* Fe₂CuAl₃ [P4/mmm]: WC net moment 0.03 μB/atom
* PdNi [R3̄m]: DFT-LDA net moment 0.53 μB/atom
* rutile vanadium dioxide: vdW-DF-C09 net moment 0.33 μB/atom
* MnVSe₄ [P2/m]: HSE06 hybrid DFT net moment 0.69 μB/atom
* VTe2 [P-3m1], +3.6% shear strain between [1-100] and [0001]: r²SCAN+D3(BJ) (remark: doubtful: the cells may be in different spin or electronic states, so their differences needn't come from the stated change) net moment 0.43 μB/atom
* MnCoTe [F-43m], -1.5% uniaxial strain along [111]: TPSS net moment 1.33 μB/atom
* Mn₃Pb [P4mm]: DFT (PBEsol) net moment 0.00 μB/atom
* Sr₂CoAuP₂ [P6̄m2]: WC (remark: doubtful) net moment 0.19 μB/atom